Calculated properties

With DFT-r2SCAN, we obtain for YCu2Sb2 (space group P4/nmm) a density of 7.28 g/cm³, an energy above competing phases of 209 meV/atom, a cohesive energy of 3.75 eV/atom and a states at Fermi level of 0.24 per eV per atom.
Calculations on Bi7Al8W(BO3)16 (space group C2) with DFT-r2SCAN yield a density of 4.36 g/cm³, an energy above competing phases of 92 meV/atom and a cohesive energy of 6.03 eV/atom.
Calculations on Ca16AlMo15O48 (space group P-1) with r2SCAN+U yield a density of 5.02 g/cm³ and an energy above competing phases of 10 meV/atom.
In the lab, CuAg (amorphous) shows a density of 9.75 g/cm³ (metallic glass). Calculations on CuAg (space group P4/mmm) with DFT-r2SCAN yield a density of 9.88 g/cm³, an energy above competing phases of 123 meV/atom, a cohesive energy of 3.26 eV/atom and a states at Fermi level of 0.27 per eV per atom.